{"formula": "CdAs2", "sg": "P41212", "case": "(001) surface, 10.3 Å film", "xc": "WC", "ionization energy [eV]": 4.49}
{"formula": "(010) ordered In₀.₂₅Al₀.₇₅As₀.₇₅Sb₀.₂₅ surface", "sg": "Cm, #8", "case": "t_film = 4.2 Å", "xc": "HSE06", "ionization energy [eV]": 5.84}
{"formula": "InMnVF6", "sg": "P312", "case": "(11-20) surface, 5.5 Å film", "xc": "PBEsol+U", "ionization energy [eV]": 5.36}
{"formula": "(110) NaCaP surface", "sg": "F-43m, #216", "case": "t_film = 9.5 Å", "xc": "optB88-vdW", "ionization energy [eV]": 3.98}
{"formula": "RbNa2AuO2", "sg": "Pnnm", "case": "(100) surface, 11.2 Å film", "xc": "LDA", "ionization energy [eV]": 3.60}
{"formula": "(100) Fr₂RbNbTe₄ surface", "sg": "I-42m, #121", "case": "t_film = 9.2 Å", "xc": "PBEsol", "remark": "doubtful: the cells may differ in a second way, such as a distortion that only some of them made, so their differences needn't come from the stated change", "ionization energy [eV]": 4.82}
{"formula": "(11-20) BaAgBi surface", "sg": "P-6m2, #187", "case": "t_film = 9.7 Å", "xc": "r²SCAN", "ionization energy [eV]": 3.21}
{"formula": "(100) ordered InP₀.₄As₀.₂Sb₀.₄ surface", "sg": "Imm2, #44", "case": "t_film = 6.5 Å", "xc": "r²SCAN", "ionization energy [eV]": 5.12}
{"formula": "(110) ordered In₀.₅Al₀.₅As₀.₅Sb₀.₅ surface", "sg": "Pmn2₁, #31", "case": "t_film = 3.7 Å", "xc": "PBEsol", "ionization energy [eV]": 5.21}
{"formula": "Na5Cl4Br", "sg": "C2/m", "case": "(010) surface, 4.0 Å film", "xc": "HISS", "ionization energy [eV]": 7.71}
{"formula": "ordered ZrS₁.₇₅Se₀.₂₅", "sg": "Cm, #8", "case": "2D slab, 3 ML", "xc": "HSE06+D3", "remark": "doubtful", "ionization energy [eV]": 6.86}
{"formula": "(100) NaMg₂AlSe₄ surface", "sg": "I-42m, #121", "case": "t_film = 12.6 Å", "xc": "HSE06", "ionization energy [eV]": 6.28}
{"formula": "MgZn2N2", "sg": "P-3m1", "case": "(10-11) surface, 10.2 Å film", "xc": "HSEsol", "ionization energy [eV]": 4.27}
{"formula": "(100) ordered MgS₀.₅Se₀.₅ surface", "sg": "Pmmn, #59", "case": "t_film = 5.6 Å", "xc": "PBEsol", "ionization energy [eV]": 4.66}
{"formula": "(010) ferrous pyrophosphate surface", "sg": "C2/m, #12", "case": "t_film = 11.9 Å", "xc": "HSE06", "remark": "doubtful: the cells may differ in a second way, such as a distortion that only some of them made, so their differences needn't come from the stated change", "ionization energy [eV]": 5.66}
{"formula": "(11-20) Ta₂VO₆ surface", "sg": "P-31m, #162", "case": "t_film = 5.2 Å", "xc": "HSE12s", "ionization energy [eV]": 4.85}
{"formula": "(101) zirconium germanate surface", "sg": "I4₁/a, #88", "case": "t_film = 4.4 Å", "xc": "r²SCAN", "ionization energy [eV]": 7.29}
{"formula": "(110) Y₄N₂STe₂ surface", "sg": "C2/m, #12", "case": "t_film = 11.1 Å", "xc": "HSEsol+SOC", "ionization energy [eV]": 5.22}
{"formula": "(10-10) Na₃Ba₃PBi₂ surface", "sg": "P-62m, #189", "case": "t_film = 7.2 Å", "xc": "r²SCAN", "ionization energy [eV]": 2.99}
{"formula": "(010) CsHgBrI₂ surface", "sg": "P2₁/m, #11", "case": "t_film = 16.8 Å", "xc": "LDA", "ionization energy [eV]": 6.20}
{"formula": "(010) PbCd₂Se₃ surface", "sg": "C2/c, #15", "case": "t_film = 12.3 Å", "xc": "PBEsol", "ionization energy [eV]": 4.75}
{"formula": "(11-20) ordered CdS₀.₅Te₀.₅ surface", "sg": "R3m, #160", "case": "t_film = 6.5 Å", "xc": "WC", "ionization energy [eV]": 5.46}
{"formula": "(100) In₂TeS₄ surface", "sg": "I4/m, #87", "case": "t_film = 14.5 Å", "xc": "SCAN", "ionization energy [eV]": 6.28}
{"formula": "La2ZnPtO6", "sg": "P21/c", "case": "(010) surface, 11.4 Å film", "xc": "rMS-RPBEl", "ionization energy [eV]": 4.99}